DFT results

1. La4As2O4S5 [P1]: DFT-r2SCAN (remark: signs depend on the cell's orientation) EO coefficient r41 0.31 pm/V, EO coefficient r52 0.27 pm/V, EO coefficient r31 -0.26 pm/V, EO coefficient r62 -0.24 pm/V, EO coefficient r42 0.11 pm/V, EO coefficient r53 -0.01 pm/V